DFT results

PBEsol run on orthorhombic Zn6SSe5 in #25, As_Se defect (site 2 of 3), 1 in 10 finished: substitution energy E_sub = 1.99 eV
HSE06 run on (101) tetragonal RuRh4Al5 surface in #123, 11.7 Å film (remark: doubtful: it includes the strain energy of another functional's geometry) finished: γ_surf = 2.93 J/m2